First-principles data

## (010)-oriented freestanding β-Ga2O3 (C2/m) film 10 cation layers thick, indices for (a, b, c) = (12.2, 3.0, 5.8) Å, 2 NH3(ads) per 69 Å² on each side
r2SCAN+rVV10 results
remark: not checked against measurements
surface stress along the 5.81 Å cell edge (tensile positive): 0.10 N/m
surface stress in the in-plane direction orthogonal to the 5.81 Å edge of the surface cell (positive values tensile): -0.54 N/m
magnitude of the surface stress f_xy (x along the 5.81 Å cell edge): 0.39 N/m